{"formula": "Ti4WIr3", "sg": "P4/mmm", "xc": "r2SCAN", "L*": 78, "CIELAB red-green coordinate a*": -1, "b*": 3, "C* value in CIELAB color space": 3}
{"formula": "Y2PtSi", "sg": "P21/m", "xc": "r2SCAN", "density of states at the Fermi level [per eV per atom]": 0.26}
{"formula": "GeHgSb2", "sg": "I-42d", "xc": "r2SCAN+rVV10", "Re(ε) at 633 nm": 11, "ε_2 at 633 nm": 12}
{"formula": "TlVO2(SO4)·3H2O", "sg": "P21", "xc": "r2SCAN", "mean atomic volume [Å3/atom]": 10.8}